compound  space group  system  method  formation energy [eV/atom]
Cu₂HgGeSe₃Te  Amm2, orthorhombic  -  GGA-PBEsol  -0.2
CuAlTe₂  Pm, monoclinic  -  rev-vdW-DF2  -0.3
NbZrW₂C₄  Imma, orthorhombic  Imma atomic arrangement with 46% mixed pairs  r²SCAN  -0.4
Pb3ZnTaNbO9  P3m1  -  GGA-PBEsol  -2.0